Computed values

formula; symmetry; system; method; result
Sc₂IrO₆ (scandium iridium oxide); #136; temperature: 300; Boltzmann equation in PET-OMat, on a structure that the potential relaxed and DFT didn't; "MLIP-predicted mean relative line width of the phonon modes at 300 K from the Peierls-Boltzmann equation 2.02 %; MLIP-BTE fraction of phonon thermal conductivity arising from intermode tunneling at 300 K 3.05 %; four-phonon scattering fraction for heat-carrying phonons at 300 K (BTE, MLIP) 4.2 %; mean free path above which phonons carry half of the heat at 300 K (Boltzmann transport, machine-learned potential) 67.7 nm"
cochromite (cobalt chromite); -; temperature: 300; Boltzmann equation in PET-OMat, on a structure that the potential relaxed and DFT didn't; "MLIP-predicted mean relative line width of the phonon modes at 300 K from the Peierls-Boltzmann equation 0.53 %; MLIP-BTE fraction of phonon thermal conductivity arising from intermode tunneling at 300 K 1.52 %; four-phonon scattering fraction for heat-carrying phonons at 300 K (BTE, MLIP) 3.5 %; mean free path above which phonons carry half of the heat at 300 K (Boltzmann transport, machine-learned potential) 158.1 nm"
Sn₅Te₆ (tin telluride); #166; temperature: 300; Boltzmann equation in PET-MAD, on a structure that the potential relaxed and DFT didn't; "MLIP-predicted mean relative line width of the phonon modes at 300 K from the Peierls-Boltzmann equation 2.07 %; MLIP-BTE fraction of phonon thermal conductivity arising from intermode tunneling at 300 K 12.51 %; four-phonon scattering fraction for heat-carrying phonons at 300 K (BTE, MLIP) 11.5 %; mean free path above which phonons carry half of the heat at 300 K (Boltzmann transport, machine-learned potential) 13.6 nm"
α-MnMoO4-type CrVO4; C2/m; temperature: 300; Boltzmann equation in PET-OMat, on a structure that the potential relaxed and DFT didn't; "MLIP-predicted mean relative line width of the phonon modes at 300 K from the Peierls-Boltzmann equation 1.78 %; MLIP-BTE fraction of phonon thermal conductivity arising from intermode tunneling at 300 K 7.14 %; four-phonon scattering fraction for heat-carrying phonons at 300 K (BTE, MLIP) 13.2 %; mean free path above which phonons carry half of the heat at 300 K (Boltzmann transport, machine-learned potential) 59.2 nm"
Ga2VO4; P4122; temperature: 300, grain: 50; Boltzmann equation in PET-OMat, on a structure that the potential relaxed and DFT didn't; "MLIP-predicted mean relative line width of the phonon modes at 300 K from the Peierls-Boltzmann equation 1.13 %; MLIP-BTE fraction of phonon thermal conductivity arising from intermode tunneling at 300 K 2.90 %; four-phonon scattering fraction for heat-carrying phonons at 300 K (BTE, MLIP) 2.6 %; mean free path above which phonons carry half of the heat at 300 K (Boltzmann transport, machine-learned potential) 131.2 nm"
AgTiF₆ (silver titanium fluoride); #2; temperature: 300; Boltzmann equation in PET-OMat, on a structure that the potential relaxed and DFT didn't; MLIP-predicted mean relative line width of the phonon modes at 300 K from the Peierls-Boltzmann equation 8.51 %
MnBO3; C2/c; temperature: 300; Boltzmann equation in PET-OMat, on a structure that the potential relaxed and DFT didn't; "MLIP-predicted mean relative line width of the phonon modes at 300 K from the Peierls-Boltzmann equation 1.12 %; MLIP-BTE fraction of phonon thermal conductivity arising from intermode tunneling at 300 K 2.80 %; four-phonon scattering fraction for heat-carrying phonons at 300 K (BTE, MLIP) 5.7 %; mean free path above which phonons carry half of the heat at 300 K (Boltzmann transport, machine-learned potential) 18.7 nm"
yttrium oxide; #206; temperature: 300, grain: 20; Boltzmann equation in PET-MAD, on a structure that the potential relaxed and DFT didn't; "MLIP-predicted mean relative line width of the phonon modes at 300 K from the Peierls-Boltzmann equation 1.38 %; MLIP-BTE fraction of phonon thermal conductivity arising from intermode tunneling at 300 K 8.55 %; four-phonon scattering fraction for heat-carrying phonons at 300 K (BTE, MLIP) 2.0 %"